With HSE06, we obtain for Ta<sub>7</sub>Ru (I4/mmm) an enthalpy of formation of -0.19 eV atom⁻¹.